DFT results

| compound | space group | theory | remark | me* [m₀] |
|---|---|---|---|---|
| tetragonal Ba4SrO5 | I4/m, #87 | AK13 | doubtful | 0.65 |